Computed values

V5MnB8 [C2, No. 5], (100) plane strained biaxially by -0.5% | r²SCAN | net magnetization 0.17 μ_B/atom
SnAg2BeTe4 [Fmm2, No. 42] | GGA-PBEsol | DOS within ~0.4 eV of E_F 0.266 states/eV per atom